Calculated properties

With LAK on r²SCAN geometries, we obtain for an O atom (bonded to 1 In, 1 Ga and 1 Zn; 3.62 Å from the defect) at an O vacancy (charge +2; the missing O was bonded to 2 In and 1 Ga; nearest metals In at 2.3 Å, In at 2.5 Å, Ga at 3.0 Å, In at 3.2 Å and Ga at 3.4 Å) in amorphous InGaZnO4 (remark: such values missed their lab check; a learned potential made the glass) a C_Q (e²qQ/h) of ¹⁷O of -4.36 MHz. Calculations on an O atom (bonded to 2 Ga and 1 Zn; 2.91 Å from the defect) at an O vacancy holding one H (charge -1; as H on metal; the missing O was bonded to 1 Ga and 3 Zn; nearest metals Zn at 1.7 Å, Zn at 1.8 Å, Zn at 2.3 Å, Ga at 2.8 Å and In at 3.5 Å) in amorphous InGaZnO_x (In/Ga/Zn molar ratio 1/2/1) with LAK on r²SCAN geometries (remark: such values missed their lab check; a learned potential made the glass; metals trap two of the electrons, and in HSE06 such forms are almost never as stable as charge +1) yield a C_Q (e²qQ/h) of ¹⁷O of 4.76 MHz.